First-principles data

Formula  System  Functional  Remark  Weight of Al-centered 3p orbitals in the fragmented anion's excess-electron orbital [%]  Weight of Al-centered 3s orbitals in the fragmented anion's excess-electron orbital [%]  Weight of H-centered 1s orbitals in the fragmented anion's excess-electron orbital [%]  Square root of the mean-square radius of the fragmented anion's excess-electron orbital [Å]
gaseous AlH3(thf)  name: trihydrido(tetrahydrofuran)aluminium  ωB97M-V//ωB97X-D3(BJ)  the ion is at best metastable  81  10  6  2.2
gaseous AlH3(OMe2)  name: (dimethyl ether)trihydridoaluminium  ωB97M-V//ωB97X-D3(BJ)  the ion is at best metastable  81  10  6  2.3